Simulation summary

When a (1 0 0)-oriented surface of Cl4Cs2Mg (I4/mmm, No. 139) (10.1-Å-thick slab) is calculated with HSE, the valence band maximum below the vacuum level is 6.52 eV. We ran HSE on a (0 0 1)-oriented surface of alpha-BaCu2Se2 (10.6-Å-thick slab) and found that its valence band maximum below the vacuum level is 3.40 eV. When a (100)-oriented film of AgMgRbTe2 (≈9-Å-thick layer) is calculated with N12-SX, the valence band maximum below the vacuum level is 4.43 eV. We ran r²SCAN on a (1 0 0)-oriented surface of ordered GaP0.8Sb0.2 (I-4, No. 82) (13.2-Å-thick slab) and found that its valence band maximum below the vacuum level is 4.94 eV. We ran TASK on an isolated sheet of AsCuSe2 (Pnma, No. 62) (1-layer-thick film) and found that its valence band maximum below the vacuum level is 4.37 eV. We ran HISS on a (1 0 0)-oriented surface of ordered Cd0.4Zn0.6S (C2, No. 5) (13.2-Å-thick slab) and found that its valence band maximum below the vacuum level is 6.63 eV. When the (010) surface of Sc3Ga2N5 (Immm) (4.4 Å film) is calculated with r²SCAN+D3(BJ), the valence band maximum below the vacuum level is 4.16 eV. We ran GGA-PBEsol on the (010) surface of FeBi2SnO6 (P21/c) (6.0 Å film) and found that its valence band maximum below the vacuum level is 3.99 eV. We ran HISS on the (110) surface of RbK2P (Fm-3m) (14.0 Å film) and found that its valence band maximum below the vacuum level is 2.69 eV. When a (1 0 0)-oriented surface of Hf2PtSi2 (P4/mbm, No. 127) (6.3-Å-thick slab) is calculated with GGA-PBEsol, the valence band maximum below the vacuum level is 3.96 eV. We ran vdW-DF2 on the (010) surface of AgH3NBr (P21/m) (14.8 Å film) and found that its valence band maximum below the vacuum level is 5.68 eV. We ran HSE on a (0 0 1)-oriented surface of F6MoNa (Fm-3m, No. 225) (4.2-Å-thick slab) (remark: doubtful: this k-mesh is coarse for a metal) and found that its valence band maximum below the vacuum level is 7.38 eV. We ran HSE on the (001) surface of K2HgCl4 (C2/m) (20.6 Å film) and found that its valence band maximum below the vacuum level is 6.74 eV. We ran HISS+SOC on the (100) surface of HgTl4S2 (P-1) (3.9 Å film) and found that its valence band maximum below the vacuum level is 5.03 eV. We ran SCAN on a (1 1 0)-oriented surface of GeIn2S (I-42d, No. 122) (8.5-Å-thick slab) and found that its valence band maximum below the vacuum level is 4.93 eV. We ran GGA-PBEsol on a (0001)-oriented surface of CdO (P63/mmc, No. 194) (9.5-Å-thick slab) and found that its valence band maximum below the vacuum level is 5.38 eV.